| crystal | space group | system | functional | remark | dislocation binding energy for a Fermi level 0.44 eV above the valence band maximum, positive if attractive [eV] | dislocation binding energy for a Fermi level 2.44 eV above the valence band maximum, positive if attractive [eV] |
|---|---|---|---|---|---|---|
| SiC | P63mc | Cr on Si's site at the Si core of the basal 30° Shockley partial, 4H polytype, Burgers vector 1/3⟨1-100⟩, line along ⟨11-20⟩, glide plane (0001), core structure: glide set, with its core atoms paired along the line, one defect per 12.3 Å of line | r²SCAN | this method missed its lab check in Si | 0.48 | 0.91 |